Calculated properties

When a (2-1-13)-oriented surface of Ca3GeN3 (R-3, rhombohedral) is calculated with r²SCAN, the surface energy is 1.12 J/m².
When Ti4AlC2 (Cmcm, orthorhombic) is calculated with r²SCAN, the density is 4.36 g/cm³, the energy above competing phases is 75 meV/atom, the cohesive energy is 6.08 eV/atom and the states at Fermi level is 0.44 per eV per atom.
When BiNiO3 (P2_1/c, monoclinic) is calculated with r²SCAN, the volume is 11.2 Å³ per atom.
When CaFeF5 (P2_1/c, monoclinic) is calculated with r2SCAN+U, the lowest optical vibration at Γ in either order is 53 cm⁻¹ and the spin-phonon shift at Γ is 6 cm⁻¹.